Computed values

[MACE-MPA-0 (machine-learned potential)] rhombohedral SnGeSi12 (R3m, rhombohedral), neutral antisite Si on the Sn sublattice (SiSn), 56-atom cell, from the pure elements: formation enthalpy = -0.62 eV
[HSE06] rhombohedral ordered Cd0.5Hg0.5S0.25Se0.75 (R3m, rhombohedral), neutral antisite Se on the S sublattice (SeS), 32-atom cell, from the pure elements (remark: doubtful: it includes the strain energy of another functional's geometry): formation enthalpy = -0.07 eV
[r2SCAN] monoclinic Sn3GeSi2 (Cm, monoclinic), neutral antisite Sn on the Ge sublattice (SnGe) (next to 1 Si and 3 Sn), 36-atom cell, from the pure elements: formation enthalpy = 0.20 eV
[r2SCAN+D3(BJ)] monoclinic Hg2PdRb2Cl8 (C2/m, monoclinic), neutral antisite Hg on the Rb sublattice (HgRb), 26-atom cell, from the pure elements: formation enthalpy = 4.58 eV
[SevenNet-l3i5 (machine-learned potential)] orthorhombic Ag2CaTeSe4 (Imma, orthorhombic), neutral vacancy on the Ag sublattice (VAg) (site 2 of 2), 32-atom cell, from the pure elements: formation enthalpy = 0.17 eV
[r2SCAN+D3(BJ)] CuZrBr6 (C2), neutral H interstitial, 32-atom cell, from the pure elements: formation enthalpy = 0.01 eV
[r2SCAN+rVV10] trigonal Pd2Te3 (P-3m1, trigonal), neutral Te self-interstitial (Te_{i}), 30-atom cell, Te-rich: formation enthalpy = 1.85 eV
[rVV10] hexagonal Pb3La5Se (P6_3/mcm, hexagonal), neutral Xe interstitial (Xe_{i}), 36-atom cell, from the pure elements (remark: doubtful: it includes the strain energy of another functional's geometry): formation enthalpy = 4.18 eV
[MS0] trigonal FeAcNaH6 (P3m1, trigonal), neutral vacancy on the Ac sublattice (VAc), 54-atom cell, from the pure elements (remark: doubtful: it includes the strain energy of another functional's geometry): formation enthalpy = 5.37 eV
[PBEsol] NaRuBi2O6 (R3), neutral Bi vacancy (site 1 of 2), 30-atom cell, from the pure elements: formation enthalpy = 3.94 eV
[LDA] BaFeCoP2 (I-4m2), neutral Fe vacancy, 25-atom cell, from the pure elements (remark: doubtful: it includes the strain energy of another functional's geometry): formation enthalpy = 2.05 eV
[PBEsol] monoclinic MgC2O4 (P2_1/c, monoclinic), neutral vacancy on the O sublattice (VO) (3-fold site), 28-atom cell, from the pure elements: formation enthalpy = 5.47 eV
[PBEsol] orthorhombic ordered Si0.5Sn0.5 (Imm2, orthorhombic), neutral vacancy on the Si sublattice (VSi) (site 4 of 5), 30-atom cell, Sn-rich (remark: doubtful): formation enthalpy = 1.45 eV
[r2SCAN+rVV10] tetragonal ordered Sn0.1Si0.9 (I-4, tetragonal), neutral vacancy on the Sn sublattice (VSn), 40-atom cell, Sn-rich (remark: doubtful: it includes the strain energy of another functional's geometry): formation enthalpy = 3.97 eV
[r2SCAN+D3(BJ)] orthorhombic ordered TiW0.5Mo0.5S4 (Imm2, orthorhombic), neutral H interstitial (H_{i}), 24-atom cell, from the pure elements: formation enthalpy = 0.05 eV
[HSE06] monoclinic LuYLa2O6 (P2_1/c, monoclinic), neutral antisite La on the Y sublattice (LaY), 40-atom cell, from the pure elements (remark: doubtful: it includes the strain energy of another functional's geometry): formation enthalpy = 1.27 eV
[MS-PBEl] MgCdS2 (R3m), neutral Mg interstitial, 32-atom cell, from the pure elements (remark: doubtful: it includes the strain energy of another functional's geometry): formation enthalpy = 1.83 eV
[r2SCAN+SOC] rhombohedral In2Cu9Zr (R-3m, rhombohedral), neutral vacancy on the In sublattice (VIn), 36-atom cell, from the pure elements (remark: doubtful: it includes the strain energy of another functional's geometry): formation enthalpy = 1.54 eV
[rMS-RPBEl] orthorhombic ZnSn7O8 (Amm2, orthorhombic), neutral vacancy on the Sn sublattice (VSn) (site 5 of 5), 32-atom cell, from the pure elements (remark: doubtful: it includes the strain energy of another functional's geometry): formation enthalpy = 2.30 eV
[r2SCAN] monoclinic CdLiCsO2 (C2/m, monoclinic), neutral vacancy on the Cd sublattice (VCd), 30-atom cell, from the pure elements: formation enthalpy = 4.21 eV
[PET-OMat-S (machine-learned potential)] trigonal ordered In0.5Al0.5As0.5Sb0.5 (P3m1, trigonal), neutral antisite As on the In sublattice (AsIn), 36-atom cell, from the pure elements: formation enthalpy = 1.34 eV
[PBEsol] tetragonal In3PtTi12 (P4/mmm, tetragonal), neutral vacancy on the Ti sublattice (VTi) (site 1 of 5), 32-atom cell, from the pure elements: formation enthalpy = 1.24 eV
[r2SCAN+D3(BJ)] TiPtS3Se (Cm), neutral Pt vacancy, 36-atom cell, from the pure elements: formation enthalpy = 3.13 eV
[r2SCAN] orthorhombic CuPd2Ca2 (Immm, orthorhombic), neutral vacancy on the Pd sublattice (VPd), 30-atom cell, from the pure elements: formation enthalpy = 1.91 eV
[PBEsol] hexagonal Cu2Pt3Ca (P6/mmm, hexagonal), neutral antisite Ca on the Cu sublattice (CaCu), 36-atom cell, from the pure elements: formation enthalpy = -0.16 eV
[HSE06] monoclinic Lu2GeSiO7 (Cm, monoclinic), neutral vacancy on the Lu sublattice (VLu), 33-atom cell, from the pure elements (remark: doubtful): formation enthalpy = 15.63 eV
[r2SCAN] monoclinic ordered InP0.375As0.125Sb0.5 (Pm, monoclinic), neutral antisite As on the Sb sublattice (AsSb) (site 1 of 4), 32-atom cell, from the pure elements: formation enthalpy = -0.37 eV
[PBEsol] Sc4Ru2GaSn (R-3m), neutral Sn vacancy, 32-atom cell, from the pure elements: formation enthalpy = 1.55 eV
[r2SCAN+rVV10] tetragonal In2Cu5Ni (P4/mmm, tetragonal), neutral vacancy on the In sublattice (VIn) (next to 12 Cu), 32-atom cell, from the pure elements: formation enthalpy = 1.64 eV
[PBEsol] tetragonal Zn2Co2Cr (I4/mmm, tetragonal), neutral vacancy on the Zn sublattice (VZn), 25-atom cell, from the pure elements: formation enthalpy = 1.34 eV
[HSE06] tetragonal IrYAsO (P4/nmm, tetragonal), neutral vacancy on the Ir sublattice (VIr), 32-atom cell, from the pure elements (remark: doubtful: it includes the strain energy of another functional's geometry): formation enthalpy = 0.57 eV
[HSE06] cubic RhAgCaH6 (F-43m, cubic), neutral vacancy on the H sublattice (VH), 72-atom cell, from the pure elements (remark: doubtful: it includes the strain energy of another functional's geometry): formation enthalpy = 1.16 eV